First-principles data

We ran RPBE on asymmetric coincidence-site-lattice GB in bcc Mo, Σ = 75, 52.2°, (3 -4 0)/(2 -11 10), with S interstitial (site ranked 85 of 93 from the most stable by a learned potential, 0.67 solute atoms per nm²) (remark: not checked against measurements; the solute changed the boundary's structure) and found that its ΔE_seg (reference: solute at its most stable site in bulk Mo, negative = favourable) is 0.46 eV.

When H diffusion along the coincidence interface of Mo(110) with TiN(001) (matched at 12:10 surface cells, rotated by 26.2°, TiN strained by -1.9% and -4.1%) is calculated with DFT (r2SCAN) (remark: this method missed its lab check; an idealized interface), the solute segregation energy from the preferred site in bulk molybdenum (negative for binding) is -0.94 eV.